First-principles data

Rb2CuScF6 (Fm-3m)
functional: hybrid DFT (HSE06)
theoretical least direct gap: 4.00 eV

sulvanite Cu3NbTe4 (P-43m)
functional: HSEsol
theoretical least direct gap: 2.04 eV
theoretical band gap with spin-orbit coupling: 1.44 eV
density: 6.39 g/cm³
energy above competing phases: -68 meV/atom

Bi2ZnTiO6 (Amm2)
functional: HSE06+D3
theoretical least direct gap: 4.06 eV
density: 7.97 g/cm³
energy above competing phases: 64 meV/atom

IrSBr5 (P-1)
functional: hybrid DFT (HSE06)
theoretical least direct gap: 2.65 eV

K2AlF5 (P4/mmm)
functional: r2SCAN+rVV10
theoretical least direct gap: 7.40 eV

CsYMgTe2S (Cmcm)
functional: hybrid DFT (HSE06)
theoretical least direct gap: 2.59 eV

Na2ZnF4 (P2/c)
functional: DFT (r2SCAN)
theoretical least direct gap: 5.29 eV

LaSn2IBr6 (P21)
functional: hybrid DFT (HSE06)
theoretical least direct gap: 3.60 eV